DFT results

GFN1-xTB (tight binding) run on Sn4Ge7Si (space group P3m1, trigonal) finished: shear modulus (Hill average) = 17.12 GPa, Young's modulus (Hill average) = 46.96 GPa, elastic constant C11 = 79.72 GPa, elastic constant C12 = 49.29 GPa, elastic constant C13 = 45.81 GPa, elastic constant C33 = 113.6 GPa
MACE-MPA-0 (machine-learned potential) run on rhenium molybdenum oxide (Re2MoO9) (space group Cmmm, orthorhombic) finished: shear modulus (Hill average) = 94.05 GPa, Young's modulus (Hill average) = 236.4 GPa, Poisson's ratio (Hill average) = 0.257, longitudinal speed of sound in a polycrystal = 7.196 km/s, transverse speed of sound in a polycrystal = 4.115 km/s, elastic Debye temperature = 548.9 K
SevenNet-l3i5 (machine-learned potential) run on LiSbSeTe (space group P3m1, trigonal) finished: shear modulus (Hill average) = 11.62 GPa, Young's modulus (Hill average) = 30.45 GPa, elastic constant C11 = 49.91 GPa, elastic constant C12 = 24.15 GPa, elastic constant C13 = 14.27 GPa, elastic constant C33 = 39.61 GPa
GFN1-xTB (tight binding) run on ZrWSe2S2 (space group P3m1, trigonal) (remark: doubtful: it relaxed to a cell whose proportions differ from the given one's by over 8%) finished: shear modulus (Hill average) = 23.00 GPa, Young's modulus (Hill average) = 60.41 GPa, elastic constant C11 = 136.3 GPa, elastic constant C12 = 50.52 GPa, elastic constant C13 = 18.06 GPa
PET-MAD-S 1.6 (machine-learned potential) run on Hf5CN4 (space group R-3m, rhombohedral) finished: shear modulus (Hill average) = 142.5 GPa, Young's modulus (Hill average) = 352.9 GPa, elastic constant C11 = 405.9 GPa, elastic constant C12 = 117.5 GPa, elastic constant C13 = 152.4 GPa, elastic constant C33 = 363.8 GPa
SevenNet-l3i5 (machine-learned potential) run on magnesium zinc hafnium oxide (MgZnHf2O6) (space group R3, rhombohedral) finished: shear modulus (Hill average) = 48.26 GPa, Young's modulus (Hill average) = 130.0 GPa, elastic constant C11 = 267.8 GPa, elastic constant C12 = 134.7 GPa, elastic constant C13 = 77.81 GPa, elastic constant C33 = 193.4 GPa
EAM (force field) run on Cu2NiAg (space group R3m) finished: shear modulus (Hill average) = 28.22 GPa, Young's modulus (Hill average) = 78.36 GPa, elastic constant C11 = 159.2 GPa, elastic constant C12 = 92.81 GPa, elastic constant C13 = 86.45 GPa, elastic constant C33 = 208.4 GPa
MACE-MPA-0 (machine-learned potential) run on scandium bismuth indium oxide (ScBi2InO6) (space group R-3, rhombohedral) finished: shear modulus (Hill average) = 50.93 GPa, Young's modulus (Hill average) = 128.8 GPa, elastic constant C11 = 200.7 GPa, elastic constant C12 = 83.33 GPa, elastic constant C13 = 35.22 GPa, elastic constant C33 = 139.2 GPa